First-principles data

Calculations on an O atom (bonded to 1 In and 2 Ga at 1.85 to 2.20 Å) in a-InGaZnO4 at a low density of 5.53 g/cm³ (quenched sample no. 3, free of defects) with LAK on r2SCAN geometries (remark: such values missed their lab check; a learned potential made the glass) yield a ¹⁷O quadrupolar coupling constant C_Q of 5.16 MHz.